Calculations on Tl4As2S5 (010) [Cm] with r2SCAN+rVV10 yield a surface energy σ of 0.29 J/m2.
Calculations on Zn4SeS3 (210) [P-43m] with r2SCAN+rVV10 yield a surface energy σ of 1.02 J/m2.
With DFT (r2SCAN), we obtain for LaAgSb2 (111) [P4/nmm] a surface energy σ of 0.79 J/m2.
With DFT (r2SCAN), we obtain for the (131) surface of Ti4AgIn [Cmmm] a surface energy σ of 1.74 J/m2.
Calculations on Cs2LiNbTe4 (013) [Fddd] with r2SCAN+rVV10 yield a surface energy σ of 0.21 J/m2.
Calculations on RaTi2O5 (001) [Pnma] with DFT (r2SCAN) yield a surface energy σ of 0.74 J/m2.
With DFT (r2SCAN), we obtain for HgWO4 (111) [C2/c] a surface energy σ of 0.38 J/m2.
With DFT (r2SCAN), we obtain for Cd4ZnS5 (110) [Cmc21] a surface energy σ of 0.45 J/m2.
With DFT (r2SCAN), we obtain for the (110) surface of Ag2GeSeS2 [Cc] a surface energy σ of 0.27 J/m2.
With DFT (r2SCAN), we obtain for CsCl-type ScMg (310) a surface energy σ of 1.24 J/m2.
With r2SCAN+rVV10, we obtain for AgIn5Se8 (001) [P-42m] (remark: may be polar) a surface energy σ of 0.42 J/m2.
With r2SCAN+rVV10, we obtain for FeGa2Se4 (0001) [P-3m1] a surface energy σ of 0.13 J/m2.
With r2SCAN+rVV10, we obtain for the (0001) facet of geikielite (MgTiO3) [R-3] a surface energy σ of 1.40 J/m2.
With r2SCAN+rVV10, we obtain for the (110) surface of Mg3TeSe2 [Cmc21] a surface energy σ of 0.52 J/m2.
With r2SCAN+rVV10, we obtain for SnGeTe2 (001) [Pm] a surface energy σ of 0.35 J/m2.
Calculations on Ag2HgSiTe3Se (001) [Cm] with r2SCAN+rVV10 (remark: may be polar) yield a surface energy σ of 0.62 J/m2.
Calculations on the (331) surface of Heusler Co2NbAl [Fm-3m] with DFT (r2SCAN) yield a surface energy σ of 2.87 J/m2.
With r2SCAN+rVV10, we obtain for Y3InSe6 (021) [Cmc21] a surface energy σ of 0.67 J/m2.
With DFT (r2SCAN), we obtain for Cu2ZnSiSeS3 (010) [P1] a surface energy σ of 0.52 J/m2.
Calculations on the (210) surface of Ba3In [Pnma] with DFT (r2SCAN) yield a surface energy σ of 0.42 J/m2.
Calculations on HfTi2N (021) [Cmmm] with DFT (r2SCAN) yield a surface energy σ of 2.38 J/m2.
Calculations on TiNbB2 (111) [Amm2] with DFT (r2SCAN) yield a surface energy σ of 3.04 J/m2.
Calculations on Mg2MnWO6 (0001) [R3] with r2SCAN+U (remark: may be polar) yield a surface energy σ of 1.05 J/m2.
With DFT (r2SCAN), we obtain for Ba2YAs3 (10-1) [C2/m] a surface energy σ of 0.06 J/m2.
Calculations on WCoB (001) [Pnma] (spin polarisation off) with DFT (r2SCAN) yield a surface energy σ of 3.81 J/m2.
With r2SCAN+rVV10, we obtain for UO2F2 (0001) [R-3m] a surface energy σ of 0.11 J/m2.
With DFT (r2SCAN), we obtain for double perovskite Ba2NiWO6 (100) a surface energy σ of 1.24 J/m2.
With DFT (r2SCAN), we obtain for Ba2AuTaO6 (10-1) [P21/m] a surface energy σ of 0.91 J/m2.
Calculations on the (100) surface of W3Co3N [Fd-3m] with DFT (r2SCAN) yield a surface energy σ of 2.72 J/m2.
With r2SCAN+rVV10, we obtain for Hg2TeS (01-18) [R3m] a surface energy σ of 0.25 J/m2.
With r2SCAN+rVV10, we obtain for Sr6Nb2O11 (-115) [P1] (remark: may be polar) a surface energy σ of 1.21 J/m2.
Calculations on Na7Tl (100) [Fm-3m] with DFT (r2SCAN) yield a surface energy σ of 0.26 J/m2.